Relaxed structures from a DFT study of these cases:
- the reaction Zr(OH)* + F* + H2O(g) → Zr(OH)2* + HF(g) at the added Zr atom (originally bonded to 6 F) on β-ZrF4(100) with one added ZrF4 unit
- the reaction Zr(OH)2* + 2 F* → ZrF2(OH)2(g) at the added Zr atom (originally bonded to 6 F) on β-ZrF4(100) with one added ZrF4 unit
- the reaction Zr* + 4 F* → ZrF4(g) at the added Zr atom (originally bonded to 6 F) on β-ZrF4(100) with one added ZrF4 unit
- the reaction Zr* + 4 F* + 2 H2O(g) → ZrF2(OH)2(g) + 2 HF(g) at the added Zr atom (originally bonded to 6 F) on β-ZrF4(100) with one added ZrF4 unit
- the etch reaction ZrF4(s) + 2 H2O(g) → ZrF2(OH)2(g) + 2 HF(g) of bulk ZrF4 (C2/c)
- the added Zr atom (originally bonded to 6 F) carrying 1 OH (the surface has 1 F fewer) on β-ZrF4(100) with one added ZrF4 unit
- the added Zr atom (originally bonded to 6 F) carrying 2 OH (the surface has 2 F fewer) on β-ZrF4(100) with one added ZrF4 unit

They can include metastable forms and reference structures, such as a clean host or a free molecule. Learned potentials proposed many of the starting structures, and made any amorphous part.

A slab (130 F, 2 H, 2 O and 33 Zr atoms), relaxed in r2SCAN+rVV10 with the first 54 atoms held:
167
Lattice="12.5928 0 0 3.1541 12.1914 0 0 0 35" pbc="T T F"
F 8.293 0.229 6.013
F 3.203 1.425 6
F 3.574 6.325 6.014
F 11.076 7.521 6
F 10.513 4.226 6.604
F 6.764 6.041 6.618
F 5.794 10.322 6.604
F 14.638 12.137 6.617
F 1.495 4.386 6.896
F 9.369 10.482 6.896
F 5.878 0.895 7.079
F 13.751 6.991 7.079
F 4.005 3.724 7.285
F 11.879 9.819 7.285
Zr 4.113 1.719 7.613
Zr 2.83 5.574 7.57
Zr 11.987 7.815 7.613
Zr 10.704 11.67 7.57
F 10.845 2.102 8.087
F 6.126 8.197 8.088
F 8.74 5.354 8.188
F 4.021 11.45 8.188
F 11.486 5.972 8.32
F 6.767 12.068 8.32
F 4.787 5.819 8.4
F 12.66 11.915 8.4
Zr 11.532 0.152 8.48
Zr 10.416 4.125 8.471
Zr 6.812 6.248 8.48
Zr 5.697 10.221 8.471
F 7.436 0.999 9.049
F 2.662 2.151 9
F 2.717 7.094 9.049
F 10.536 8.247 9.001
F 0.376 1.393 9.327
F 5.309 2.244 9.284
F 8.855 3.015 9.265
F 12.305 3.808 9.312
F 6.688 4.335 9.289
F 8.249 7.488 9.327
F 13.182 8.34 9.285
F 4.135 9.111 9.265
F 7.586 9.904 9.312
F 14.561 10.431 9.289
F 2.225 4.56 9.396
F 10.1 10.656 9.396
F 10.72 0.757 10.428
Zr 7.088 2.545 10.386
Zr 1.327 2.974 10.4
F 10.132 5.055 10.414
F 6.001 6.853 10.428
Zr 2.369 8.641 10.386
Zr 9.201 9.069 10.4
F 5.413 11.15 10.414
F 1.834 1.191 11.447
F 14.052 7.042 11.413
F 9.721 7.282 11.406
F 6.213 0.989 11.487
F 8.649 1.632 11.472
F 3.077 3.346 11.51
F 5.601 3.502 11.538
F 8.033 4.026 11.482
F 13.381 4.653 11.521
F 3.912 7.744 11.516
F 10.98 9.416 11.486
F 3.304 10.149 11.479
F 8.671 10.764 11.511
F 12.288 2.461 11.567
F 7.564 8.559 11.559
F 13.497 9.544 11.569
Zr 9.378 5.408 12.342
F 7.477 6.168 12.305
Zr 4.667 11.489 12.341
F 12.224 0.102 12.367
Zr 10.603 1.472 12.358
F 10.298 3.494 12.383
Zr 5.91 7.563 12.385
F 5.571 9.592 12.393
F 12.985 11.777 12.713
F 5.083 5.707 12.814
F 11.386 5.689 12.829
F 6.664 11.808 12.766
F 10.58 11.302 13.042
Zr 13.412 5.985 13.121
F 4.63 1.789 13.204
Zr 4.312 3.806 13.175
F 2.685 5.171 13.163
F 12.475 7.875 13.234
Zr 12.159 9.927 13.156
Zr 8.679 12.053 13.19
F 2.23 7.428 13.843
F 9.265 1.793 13.949
F 9.315 6.849 13.856
F 8.336 10.118 13.94
F 1.5 0.647 13.976
F 2.653 2.818 14.042
F 6.277 3.639 14.016
F 13.064 3.997 13.982
F 8.66 4.373 14.041
F 6.89 1.186 14.09
F 11.781 1.847 14.089
F 4.627 7.945 14.051
F 7.101 7.933 14.056
F 10.547 9.032 14.067
F 14.062 9.766 14.086
F 3.926 10.426 14.08
Zr 0.966 2.318 15.118
Zr 7.832 2.752 15.122
F 4.17 4.503 15.112
F 13.005 6.169 15.124
Zr 3.07 8.815 15.083
F 12.07 10.926 15.052
F 4.808 0.175 15.154
Zr 8.867 8.41 15.229
F 10.73 7.301 15.747
F 9.676 10.349 15.936
F 9.643 3.154 16.086
F 8.073 6.713 16.145
F 3.456 6.946 16.11
F 0.178 0.675 16.2
F 6.022 2.275 16.2
F 1.851 3.933 16.244
F 13.991 8.262 16.22
F 7.265 9.247 16.217
F 8.268 1.002 16.267
F 2.595 1.457 16.269
F 15.076 10.411 16.413
F 12.173 3.035 16.489
F 7.433 4.229 16.497
F 4.631 9.179 16.457
Zr 12.352 7.181 16.914
F 11.91 9.263 16.906
Zr 11.16 11.237 16.93
Zr 4.513 1.191 17.06
Zr 3.331 5.131 17.052
F 5.376 5.501 17.101
F 11.521 5.339 17.178
F 6.863 11.481 17.332
F 4.022 3.199 17.422
F 9.389 8.433 17.372
F 6.307 0.11 17.52
F 13.112 11.724 17.543
F 14.026 6.114 17.568
Zr 10.683 3.483 17.937
Zr 7.287 5.79 17.908
F 6.241 7.614 17.942
Zr 6.037 9.685 17.931
Zr 15.161 11.828 17.863
F 4.514 11.29 18.019
F 9.216 4.977 18.12
F 11.7 1.53 18.452
F 9.27 2.379 18.611
O 11.601 7.552 18.783
O 10.793 10.443 18.802
F 4.383 1.174 18.941
F 3.474 5.341 18.914
F 7.776 9.607 18.966
F 8.279 7.031 19.242
F 6.676 4.694 19.308
F 11.577 4.068 19.508
H 11.708 6.894 19.489
Zr 9.691 8.6 19.491
F 5.107 9.33 19.535
F 14.884 10.952 19.507
H 10.499 11.062 19.488
F 10.243 7.397 20.874
F 9.457 9.897 20.878

A slab (130 F, 2 H, 2 O and 33 Zr atoms), relaxed in r2SCAN+rVV10 with the first 54 atoms held:
167
Lattice="12.5928 0 0 3.1541 12.1914 0 0 0 35" pbc="T T F"
F 8.293 0.229 6.013
F 3.203 1.425 6
F 3.574 6.325 6.014
F 11.076 7.521 6
F 10.513 4.226 6.604
F 6.764 6.041 6.618
F 5.794 10.322 6.604
F 14.638 12.137 6.617
F 1.495 4.386 6.896
F 9.369 10.482 6.896
F 5.878 0.895 7.079
F 13.751 6.991 7.079
F 4.005 3.724 7.285
F 11.879 9.819 7.285
Zr 4.113 1.719 7.613
Zr 2.83 5.574 7.57
Zr 11.987 7.815 7.613
Zr 10.704 11.67 7.57
F 10.845 2.102 8.087
F 6.126 8.197 8.088
F 8.74 5.354 8.188
F 4.021 11.45 8.188
F 11.486 5.972 8.32
F 6.767 12.068 8.32
F 4.787 5.819 8.4
F 12.66 11.915 8.4
Zr 11.532 0.152 8.48
Zr 10.416 4.125 8.471
Zr 6.812 6.248 8.48
Zr 5.697 10.221 8.471
F 7.436 0.999 9.049
F 2.662 2.151 9
F 2.717 7.094 9.049
F 10.536 8.247 9.001
F 0.376 1.393 9.327
F 5.309 2.244 9.284
F 8.855 3.015 9.265
F 12.305 3.808 9.312
F 6.688 4.335 9.289
F 8.249 7.488 9.327
F 13.182 8.34 9.285
F 4.135 9.111 9.265
F 7.586 9.904 9.312
F 14.561 10.431 9.289
F 2.225 4.56 9.396
F 10.1 10.656 9.396
F 10.72 0.757 10.428
Zr 7.088 2.545 10.386
Zr 1.327 2.974 10.4
F 10.132 5.055 10.414
F 6.001 6.853 10.428
Zr 2.369 8.641 10.386
Zr 9.201 9.069 10.4
F 5.413 11.15 10.414
F 1.838 1.193 11.449
F 14.059 7.036 11.405
F 9.718 7.281 11.403
F 6.21 0.993 11.49
F 8.648 1.629 11.474
F 3.078 3.354 11.51
F 5.6 3.505 11.538
F 8.032 4.027 11.481
F 13.385 4.651 11.527
F 3.914 7.745 11.517
F 10.981 9.405 11.486
F 3.307 10.152 11.473
F 8.666 10.763 11.509
F 12.29 2.462 11.568
F 7.559 8.56 11.553
F 13.505 9.544 11.581
Zr 9.378 5.406 12.341
F 7.478 6.169 12.309
Zr 4.668 11.491 12.341
F 12.226 0.105 12.363
Zr 10.603 1.471 12.359
F 10.294 3.49 12.378
Zr 5.908 7.565 12.384
F 5.57 9.597 12.401
F 12.994 11.773 12.724
F 5.086 5.709 12.829
F 11.386 5.677 12.829
F 6.667 11.807 12.771
F 10.583 11.3 13.008
Zr 13.411 5.989 13.116
F 4.637 1.791 13.217
Zr 4.315 3.806 13.177
F 2.689 5.182 13.181
F 12.459 7.868 13.197
Zr 12.15 9.927 13.154
Zr 8.683 12.053 13.191
F 9.33 6.861 13.847
F 2.22 7.456 13.828
F 8.371 10.118 13.946
F 1.498 0.635 13.983
F 9.27 1.791 13.953
F 2.641 2.817 14.019
F 6.289 3.627 14.011
F 13.062 4.016 14
F 8.667 4.377 14.041
F 7.105 7.946 14.042
F 6.902 1.163 14.112
F 11.788 1.851 14.089
F 4.629 7.952 14.053
F 10.576 9.037 14.112
F 14 9.756 14.146
F 3.89 10.421 14.068
F 12.009 11.007 15.05
Zr 0.97 2.32 15.119
Zr 7.839 2.755 15.132
F 4.19 4.474 15.121
F 13.004 6.211 15.117
Zr 3.067 8.813 15.09
F 4.815 0.163 15.155
Zr 8.855 8.389 15.238
F 10.704 7.285 15.79
F 9.658 10.281 16.005
F 9.666 3.159 16.074
F 8.024 6.677 16.087
F 3.468 6.919 16.072
F 0.184 0.685 16.215
F 6.027 2.268 16.201
F 1.864 3.937 16.235
F 7.248 9.255 16.194
F 8.284 1.018 16.306
F 2.606 1.468 16.255
F 14.043 8.258 16.285
F 15.062 10.442 16.394
F 12.191 3.038 16.501
F 7.445 4.214 16.505
F 4.607 9.175 16.475
F 11.934 9.265 16.824
Zr 12.366 7.193 16.919
Zr 11.153 11.239 16.919
Zr 4.518 1.191 17.06
Zr 3.342 5.128 17.06
F 5.379 5.514 17.134
F 11.574 5.342 17.196
F 6.846 11.493 17.308
F 4.028 3.198 17.432
F 9.29 8.323 17.415
F 6.304 0.084 17.506
F 14.039 6.113 17.57
F 13.074 11.666 17.619
Zr 10.688 3.501 17.93
Zr 7.311 5.818 17.912
F 6.286 7.643 17.912
Zr 6.042 9.701 17.927
Zr 15.152 11.825 17.867
F 4.506 11.302 18.02
F 9.261 5.036 18.068
F 11.654 1.523 18.446
F 9.247 2.447 18.612
F 10.716 10.337 18.68
O 11.614 7.601 18.782
F 4.372 1.168 18.937
F 3.469 5.339 18.924
F 7.78 9.643 18.953
F 6.763 4.607 19.252
F 11.544 4.079 19.526
O 8.198 6.971 19.469
H 11.742 6.959 19.498
Zr 9.653 8.564 19.517
F 5.104 9.323 19.521
F 14.912 10.931 19.505
H 8.432 6.405 20.218
F 10.278 7.327 20.875
F 9.453 9.819 20.912

A slab (130 F, 2 H, 2 O and 33 Zr atoms), relaxed in r2SCAN+rVV10 with the first 54 atoms held:
167
Lattice="12.5928 0 0 3.1541 12.1914 0 0 0 35" pbc="T T F"
F 8.293 0.229 6.013
F 3.203 1.425 6
F 3.574 6.325 6.014
F 11.076 7.521 6
F 10.513 4.226 6.604
F 6.764 6.041 6.618
F 5.794 10.322 6.604
F 14.638 12.137 6.617
F 1.495 4.386 6.896
F 9.369 10.482 6.896
F 5.878 0.895 7.079
F 13.751 6.991 7.079
F 4.005 3.724 7.285
F 11.879 9.819 7.285
Zr 4.113 1.719 7.613
Zr 2.83 5.574 7.57
Zr 11.987 7.815 7.613
Zr 10.704 11.67 7.57
F 10.845 2.102 8.087
F 6.126 8.197 8.088
F 8.74 5.354 8.188
F 4.021 11.45 8.188
F 11.486 5.972 8.32
F 6.767 12.068 8.32
F 4.787 5.819 8.4
F 12.66 11.915 8.4
Zr 11.532 0.152 8.48
Zr 10.416 4.125 8.471
Zr 6.812 6.248 8.48
Zr 5.697 10.221 8.471
F 7.436 0.999 9.049
F 2.662 2.151 9
F 2.717 7.094 9.049
F 10.536 8.247 9.001
F 0.376 1.393 9.327
F 5.309 2.244 9.284
F 8.855 3.015 9.265
F 12.305 3.808 9.312
F 6.688 4.335 9.289
F 8.249 7.488 9.327
F 13.182 8.34 9.285
F 4.135 9.111 9.265
F 7.586 9.904 9.312
F 14.561 10.431 9.289
F 2.225 4.56 9.396
F 10.1 10.656 9.396
F 10.72 0.757 10.428
Zr 7.088 2.545 10.386
Zr 1.327 2.974 10.4
F 10.132 5.055 10.414
F 6.001 6.853 10.428
Zr 2.369 8.641 10.386
Zr 9.201 9.069 10.4
F 5.413 11.15 10.414
F 6.191 0.978 11.45
F 14.054 7.057 11.432
F 11.034 9.443 11.393
F 1.843 1.196 11.457
F 8.639 1.621 11.486
F 3.096 3.365 11.494
F 8.04 4.023 11.466
F 9.712 7.305 11.46
F 3.921 7.736 11.509
F 7.546 8.558 11.548
F 3.323 10.138 11.474
F 8.681 10.729 11.547
F 12.291 2.454 11.567
F 5.62 3.5 11.552
F 13.408 4.638 11.554
F 13.521 9.575 11.577
F 12.231 0.096 12.349
Zr 9.381 5.383 12.332
F 7.49 6.167 12.294
Zr 10.608 1.464 12.367
F 10.304 3.481 12.365
Zr 5.889 7.559 12.367
F 5.584 9.596 12.42
Zr 4.673 11.486 12.35
F 5.087 5.705 12.816
F 11.387 5.683 12.778
F 6.68 11.813 12.762
F 13.008 11.777 12.785
F 10.602 11.352 12.983
Zr 12.141 9.921 13.117
F 4.627 1.798 13.183
Zr 4.304 3.811 13.177
F 2.683 5.181 13.212
Zr 13.392 5.991 13.173
F 12.437 7.892 13.201
Zr 8.697 12.098 13.171
F 2.215 7.447 13.839
F 10.381 9.031 13.779
F 1.503 0.61 13.991
F 9.289 1.798 13.972
F 2.626 2.799 13.982
F 13.055 4.017 14.03
F 8.659 4.319 14.007
F 9.346 6.707 13.958
F 7.145 7.883 14.016
F 4.636 7.951 14.048
F 8.345 10.229 14.045
F 6.909 1.234 14.061
F 11.8 1.835 14.087
F 6.261 3.633 14.051
F 13.982 9.76 14.146
F 3.874 10.405 14.071
Zr 0.981 2.306 15.128
F 4.183 4.451 15.132
F 12.876 6.244 15.111
Zr 8.889 8.405 15.079
Zr 3.043 8.797 15.112
F 11.854 10.8 15.081
F 4.895 0.248 15.155
Zr 7.849 2.758 15.153
F 10.794 7.682 15.743
F 9.626 3.131 16.137
F 3.522 6.921 16.081
F 7.248 9.189 16.099
F 0.217 0.681 16.242
F 8.269 0.916 16.238
F 2.66 1.431 16.223
F 1.918 3.815 16.234
F 14.018 8.203 16.235
F 6.129 2.312 16.323
F 9.713 9.953 16.257
F 7.5 4.402 16.407
F 15.037 10.424 16.423
F 12.172 3.064 16.488
F 8.381 6.965 16.48
F 4.614 9.165 16.486
Zr 11.183 11.18 17.018
Zr 4.546 1.2 17.061
Zr 3.347 5.114 17.054
Zr 12.344 7.232 17.118
F 11.45 5.401 17.239
F 5.417 5.49 17.176
F 12.171 9.412 17.151
F 6.85 11.487 17.22
F 14.067 5.932 17.353
F 6.289 0.007 17.458
F 4.054 3.176 17.471
F 13.085 11.787 17.644
Zr 6.123 9.695 17.844
Zr 15.168 11.814 17.895
Zr 10.721 3.482 17.973
Zr 7.327 5.822 17.984
F 6.26 7.625 17.98
F 4.505 11.207 18.037
F 10.529 7.739 18.148
F 9.197 4.903 18.232
F 11.77 1.526 18.47
F 8.078 9.513 18.455
F 9.337 2.331 18.631
F 4.392 1.079 18.934
F 3.474 5.355 18.915
F 12.947 7.551 18.899
F 10.642 10.413 18.866
F 6.747 4.706 19.387
F 14.9 10.942 19.539
F 11.597 4.027 19.56
O 8.277 7.004 19.575
F 5.663 9.559 19.664
Zr 9.589 8.703 19.791
H 8.444 6.374 20.29
H 11.781 7.498 20.824
O 10.931 7.941 20.902
F 8.718 9.744 21.117

A slab (130 F, 2 H, 2 O and 33 Zr atoms), relaxed in r2SCAN+rVV10 with the first 54 atoms held:
167
Lattice="12.5928 0 0 3.1541 12.1914 0 0 0 35" pbc="T T F"
F 8.293 0.229 6.013
F 3.203 1.425 6
F 3.574 6.325 6.014
F 11.076 7.521 6
F 10.513 4.226 6.604
F 6.764 6.041 6.618
F 5.794 10.322 6.604
F 14.638 12.137 6.617
F 1.495 4.386 6.896
F 9.369 10.482 6.896
F 5.878 0.895 7.079
F 13.751 6.991 7.079
F 4.005 3.724 7.285
F 11.879 9.819 7.285
Zr 4.113 1.719 7.613
Zr 2.83 5.574 7.57
Zr 11.987 7.815 7.613
Zr 10.704 11.67 7.57
F 10.845 2.102 8.087
F 6.126 8.197 8.088
F 8.74 5.354 8.188
F 4.021 11.45 8.188
F 11.486 5.972 8.32
F 6.767 12.068 8.32
F 4.787 5.819 8.4
F 12.66 11.915 8.4
Zr 11.532 0.152 8.48
Zr 10.416 4.125 8.471
Zr 6.812 6.248 8.48
Zr 5.697 10.221 8.471
F 7.436 0.999 9.049
F 2.662 2.151 9
F 2.717 7.094 9.049
F 10.536 8.247 9.001
F 0.376 1.393 9.327
F 5.309 2.244 9.284
F 8.855 3.015 9.265
F 12.305 3.808 9.312
F 6.688 4.335 9.289
F 8.249 7.488 9.327
F 13.182 8.34 9.285
F 4.135 9.111 9.265
F 7.586 9.904 9.312
F 14.561 10.431 9.289
F 2.225 4.56 9.396
F 10.1 10.656 9.396
F 10.72 0.757 10.428
Zr 7.088 2.545 10.386
Zr 1.327 2.974 10.4
F 10.132 5.055 10.414
F 6.001 6.853 10.428
Zr 2.369 8.641 10.386
Zr 9.201 9.069 10.4
F 5.413 11.15 10.414
F 6.189 0.978 11.45
F 14.054 7.057 11.432
F 11.032 9.445 11.397
F 1.843 1.196 11.456
F 8.639 1.62 11.486
F 3.1 3.367 11.489
F 8.041 4.022 11.468
F 9.713 7.305 11.458
F 3.92 7.736 11.509
F 7.547 8.558 11.547
F 3.323 10.137 11.476
F 8.681 10.731 11.545
F 12.29 2.454 11.567
F 5.621 3.499 11.553
F 13.411 4.635 11.559
F 13.52 9.575 11.576
F 12.23 0.095 12.349
Zr 9.382 5.383 12.331
F 7.491 6.166 12.29
Zr 10.608 1.464 12.367
F 10.304 3.482 12.368
Zr 5.888 7.559 12.367
F 5.584 9.596 12.418
Zr 4.672 11.486 12.352
F 5.087 5.704 12.817
F 11.39 5.685 12.773
F 6.68 11.815 12.762
F 13.006 11.778 12.784
F 10.601 11.35 12.993
Zr 12.144 9.921 13.121
F 4.624 1.799 13.189
Zr 4.302 3.811 13.175
F 2.685 5.185 13.214
Zr 13.393 5.993 13.176
F 12.437 7.893 13.201
Zr 8.697 12.098 13.169
F 2.215 7.451 13.839
F 10.386 9.03 13.786
F 1.501 0.61 13.992
F 9.292 1.798 13.973
F 2.613 2.805 13.967
F 6.261 3.638 14.05
F 13.048 4.024 14.038
F 8.66 4.322 14.01
F 9.351 6.709 13.953
F 7.146 7.88 14.01
F 4.638 7.952 14.049
F 8.34 10.225 14.037
F 6.91 1.241 14.05
F 11.801 1.831 14.09
F 13.988 9.763 14.142
F 3.88 10.404 14.075
Zr 0.979 2.309 15.128
Zr 7.848 2.758 15.149
F 4.181 4.437 15.134
F 12.872 6.253 15.115
Zr 8.887 8.405 15.075
Zr 3.045 8.797 15.116
F 11.865 10.795 15.088
F 4.908 0.246 15.153
F 10.78 7.681 15.759
F 9.62 3.127 16.139
F 3.51 6.915 16.069
F 7.23 9.179 16.088
F 8.261 0.912 16.235
F 2.674 1.447 16.201
F 1.917 3.815 16.238
F 14.011 8.213 16.237
F 9.708 9.964 16.242
F 0.244 0.679 16.258
F 6.125 2.312 16.317
F 7.495 4.398 16.415
F 15.04 10.429 16.416
F 12.165 3.054 16.49
F 8.353 6.961 16.454
F 4.612 9.15 16.504
Zr 11.176 11.18 17.02
Zr 4.544 1.2 17.053
Zr 3.353 5.115 17.052
F 5.426 5.521 17.142
Zr 12.342 7.226 17.126
F 11.458 5.39 17.237
F 12.144 9.406 17.168
F 6.818 11.492 17.169
F 14.072 5.931 17.358
F 6.279 0.012 17.46
F 4.064 3.179 17.482
F 13.084 11.777 17.639
Zr 6.149 9.698 17.843
Zr 15.168 11.808 17.897
Zr 10.717 3.481 17.98
Zr 7.329 5.814 17.983
F 6.245 7.634 18.05
F 4.497 11.172 18.06
F 9.191 4.906 18.23
F 10.54 7.685 18.175
F 8.116 9.559 18.393
F 11.762 1.516 18.47
F 9.332 2.329 18.634
F 4.352 1.048 18.923
F 3.501 5.375 18.909
F 12.985 7.575 18.893
F 10.623 10.437 18.876
F 6.698 4.73 19.377
F 8.327 7.046 19.378
F 14.894 10.952 19.549
F 11.623 4.007 19.552
F 5.82 9.684 19.713
Zr 9.598 8.718 19.798
H 11.936 7.815 20.659
O 11.063 8.16 20.879
O 8.469 9.456 21.145
H 7.572 9.743 21.326

A molecule (2 F, 2 H, 2 O and 1 Zr atoms), relaxed in r2SCAN+rVV10:
7
pbc="F F F"
Zr 0.037 -0.494 -0.009
F -1.417 -1.723 0.191
F 1.659 -1.482 -0.255
O 0.185 0.561 1.584
H 0.227 1.254 2.236
O -0.272 0.591 -1.559
H -0.42 1.291 -2.188
